When LuSbTe3 (R-3m, No. 166) (temperature: 300) is calculated with Boltzmann equation in r2SCAN+rVV10, the average lattice thermal conductivity at 300 K from the Boltzmann transport equation with r2SCAN is 1.89 W/m-K, the average phonon broadening relative to mode frequency at 300 K from the BTE with the r2SCAN functional is 2.30 % and the off-diagonal fraction κ_OD/κ_L at 300 K (BTE, r2SCAN) is 7.64 %. We ran Boltzmann equation in r2SCAN+rVV10 on WSiP3 (R3m, No. 160) (temperature: 300) and found that its average lattice thermal conductivity at 300 K from the Boltzmann transport equation with r2SCAN is 64.07 W/m-K, its r2SCAN+vdW average phonon linewidth-to-frequency ratio at 300 K is 0.2 % and its off-diagonal fraction κ_OD/κ_L at 300 K (BTE, r2SCAN) is 0.00 %.